Compound; Space group; System; Method; Remark; Highest zone-center phonon [cm⁻¹]
HgGaBr4; P-1; at 3 GPa; rVV10; without LO-TO splitting; 280
orthorhombic AgCu2AsSe4; No. 31; -; r2SCAN; without LO-TO splitting; 248
orthorhombic Ca4SSe3; No. 65; -3.6% biaxial strain in the (001) plane, other dimensions held; PBEsol; without LO-TO splitting; 287
hexagonal Ti-Au compound TiAu5; No. 189; -; HSE06; without LO-TO splitting; 198